First-principles data

## a-SiO2 with an OH site density of 4.1 sites/nm², reaction O-H* + HfCl4 → O-HfCl3* + HCl at a full inhibitor layer of 2,2,6,6-tetramethyl-3,5-heptanedione (enol) (bound by Hthd + OH* → C11H19O2* + H2O; 1.4 per nm²), supercell area 1.45 nm², p_gas = 10 Pa
transition-state theory on ωB97M-V//r²SCAN+rVV10 results
remark: not checked against measurements; a higher saddle may lie on the way; an unconfirmed saddle; one patch of a glass that a learned potential made; the reference layer relaxed to a lower form; the slab has a lower form; with estimated vibrations
log10 of the net rate per site in s⁻¹, ignoring competing reactions (150 °C): 4.1
log10 of the net rate per site in s⁻¹, ignoring competing reactions (250 °C): 3.8
log10 of the net rate per site in s⁻¹, ignoring competing reactions (350 °C): 3.1